Simulation summary

formula	system	method	remark	result
Si dangling bond (three Si back-bonds) near the interface of SiO<sub>2</sub> on Si<sub>0.75</sub>Ge<sub>0.25</sub>(001) coherently strained to Si	0.8 Å into the Si0.75Ge0.25 from interface 2, total charge 0, reaction: Si-F → bare Si + F in a nearby bond	RPBE	one path at one site in one model; the bonds that change differ from those named; the products have a lower arrangement; not checked against measurements	barrier height for the reverse reaction 0.11 eV; reaction energy ΔE<sub>r</sub> (E<sub>FS</sub> − E<sub>IS</sub>) 2.12 eV
low-density a-InGaZnO<sub>4</sub> (ρ = 5.53 g/cm³)	metal with a share of the trapped electrons at an O vacancy holding one H (charge -1; with two electrons trapped on metals)	LAK on r2SCAN geometries	such values missed their lab check; a learned potential made the glass; some sites may ionize in a larger cell; some sites include a lasting rearrangement of the glass; most sites are probably less stable than at charge +1	gallium-71 quadrupolar coupling magnitude C_Q averaged across 5 sites where the atom is gallium 24.1 MHz; minimum absolute ⁷¹Ga quadrupolar coupling constant C_Q among 5 sites where that atom is Ga 17.6 MHz; upper end of the range of unsigned ⁷¹Ga quadrupole couplings C_Q at 5 such gallium sites 30.8 MHz; 1σ variability of the ⁷¹Ga QCC magnitude (C_Q) among 5 Ga sites 5.1 MHz